[GGA-PBEsol] LiSb3O8 (space group P21/c, No. 14), palladium atom occupying a lithium lattice site, 1 in 4 (remark: doubtful: the moment doesn't fit the electron count, so bands are partly filled on this k-mesh): M_tot per cell = 1.78 μB, max. atomic spin moment ms = 1.161 μB
[r²SCAN] KS (space group P-62m, No. 189), phosphorus atom occupying a sulfur lattice site (site 1 of 2), 1 in 18: substitution energy E_sub = 1.96 eV
[BLYP] Zr3O (space group P6322): density of states N(E) averaged over approximately EF ± 0.4 eV = 0.731 states/eV per atom
[r²SCAN+SOC] MgAg3ZnGa (space group P21/m, No. 11): theoretical electronic band gap = 0.00 eV
[HSE] Cs6Pt3CP5 (space group P1), middle pair: theoretical width of the largest electronic gap close to EF = 1.256 eV, theoretical highest occupied to lowest unoccupied eigenvalue gap = 1.256 eV, pair association energy (negative favors association) = -0.484 eV
[TASK] TaMo2 (space group I4/mmm, No. 139), lead atom occupying a molybdenum lattice site, 1 in 18: density of states N(E) averaged over approximately EF ± 0.4 eV = 0.529 states/eV per atom
[GGA-PBEsol] Ti6RuCu5 (space group Cmm2, No. 35), (010) face, 19.6 Å film: work function φ = 4.27 eV
[r²SCAN] ScAuAg (space group P4/mmm, No. 123), (110) face, 7.4 Å film: work function φ = 4.11 eV
[HISS] V5Al4 (space group I4/mmm), (110) surface, 6.1 Å film: density of states N(E) averaged over approximately EF ± 0.2 eV = 0.593 states/eV per atom
[HSE] 211 MAX phase V2AlC, bismuth atom occupying a vanadium lattice site, 1 in 16: substitution energy E_sub = 6.92 eV
[HSE12s] tetragonal YNbO4 (space group I41/a, No. 88), (101) face, 9.3 Å film (remark: doubtful: it includes the strain energy of another functional's geometry): surface energy γ = 1.17 J/m²
[HSE] Zr4AsSe3S2 (space group C2/m, No. 12): density of states N(E) averaged over approximately EF ± 0.4 eV = 0.310 states/eV per atom